crystal & system & theory & d(Si–Si) at the TS (bond formed) [Å] & d(H–Si) at the TS (bond formed) [Å] & TS bond length of the Si–H bond that is cleaved [Å] & lower bound on the imaginary frequency of the transition state [cm^-1] \\
\hline
clean Si(001)-2x1 with its in-plane lattice constant changed by −3.0% & reaction SiH4(g) → SiH3* + H* (dissociative adsorption) at the two atoms of one dimer (bare Si and bare Si), 2.22 nm² cell & r2SCAN+rVV10 & 2.75 & 1.59 & 1.75 & 184 \\